[SevenNet-l3i5 (machine-learned potential)] Sr2CuO2ClI in I4mm: E_form = -1.9 eV per atom
[LAK] MgZnSn6O8, sheet (remark: doubtful: it includes the strain energy of another functional's geometry): E_form = -1.6 eV per atom
[rev-vdW-DF2] monoclinic V3Te2Se4 in Cm, No. 8: E_form = -0.6 eV per atom
[SG4] Y3CuZn2 in P4/mmm (remark: doubtful: it includes the strain energy of another functional's geometry): E_form = -0.3 eV per atom
[r²SCAN] hexagonal NbPdSi in P-62m, No. 189: E_form = -0.6 eV per atom
[r2SCAN+D3(BJ)] orthorhombic aluminum oxide chloride in Pca21, No. 29, freestanding sheet, 1-layer slab: E_form = -2.6 eV per atom
[AM05] tetragonal AuAg5 in P4/mmm, No. 123: E_form = 0.0 eV per atom
[HSE] orthorhombic Hf2NbZr3GeSi2 in Amm2, No. 38: E_form = -0.7 eV per atom
[r²SCAN] monoclinic In3GaAlAsSb4 in Pm, No. 6: E_form = -0.2 eV per atom
[PET-OMAD-S (machine-learned potential)] monoclinic Ga6AlBP4Sb4 in Cm, No. 8: E_form = -0.1 eV per atom
[HSE] cubic BaSiGe in P213, No. 198: E_form = -0.4 eV per atom
[r2SCAN+rVV10] MnPt3Cu in Cmcm (remark: not the ground state; doubtful: it includes the strain energy of another functional's geometry): E_form = -0.4 eV per atom
[HSE] tetragonal Tl2CdGeS4 in I-42m, No. 121: E_form = -0.5 eV per atom
[r²SCAN] Ir4Sb4Se3S in R3: E_form = -0.6 eV per atom
[r²SCAN] tetragonal KNa4I5 in I4/mmm, No. 139: E_form = -1.6 eV per atom
[GGA-PBEsol] orthorhombic MgPb2SSe2 in Imm2, No. 44: E_form = -0.8 eV per atom